Calculated properties

compound	space group	case	theory	remark	surface energy [J/m²]
MnNiCu2	I-4m2	(100) surface, 3.6 Å film	r²SCAN	-	1.9
Fe3Co2Ni2	R3m	(11-20) surface, 3.7 Å film	PET-OMat-S (machine-learned potential)	-	2.3
Pb₃Sn₂S₂Te₃ (010) surface	Cm, no. 8	8.7 Å thick film	rev-vdW-DF2	doubtful: it includes the strain energy of another functional's geometry	0.4
PtNi₅ (110) surface	P4/mmm, no. 123	5.5 Å thick film	HSE	doubtful: it includes the strain energy of another functional's geometry	1.5
MgIrGe (101̄0) surface	P6̄2m, no. 189	11.4 Å thick film	r²SCAN	-	1.7
Sr₃AsBi (100) surface	Pmmn, no. 59	9.6 Å thick film	HSE	-	0.7
Ba₂SmCu₃O₆ (101) surface	P4/mmm, no. 123	3.7 Å thick film	SevenNet-l3i5 (machine-learned potential)	-	0.7
LaY₂In (100) surface	I4̄m2, no. 119	4.8 Å thick film	MACE-MPA-0 (machine-learned potential)	-	0.7
Sc₂InAlN₄ (110) surface	P4mm, no. 99	8.9 Å thick film	r2SCAN+D3(BJ)	-	1.3
BaCaZn (110) surface	P4/nmm, no. 129	5.4 Å thick film	HSE	doubtful: it includes the strain energy of another functional's geometry	0.4
FeSb₂ (010) surface	Pnnm, no. 58	16.1 Å thick film	MACE-MPA-0 (machine-learned potential)	-	0.9
Cd₂HgS₂Se (100) surface	Cmc2₁, no. 36	6.3 Å thick film	DFT-LDA	doubtful: it includes the strain energy of another functional's geometry	0.5
Rb₂KRhF₆ (110) surface	Fm3̄m, no. 225	12.6 Å thick film	r²SCAN	-	0.4
Ti₅Ir₆Zn (001) surface	Immm, no. 71	12.3 Å thick film	optPBE-vdW	doubtful: it includes the strain energy of another functional's geometry	2.4
KTlSe2	I4/mcm	(101) surface, 13.2 Å film	HSE12s+SOC	doubtful: it includes the strain energy of another functional's geometry	0.3
matlockite-type BaFI (100) surface	P4/nmm, no. 129	11.5 Å thick film	GGA-PBEsol	-	0.4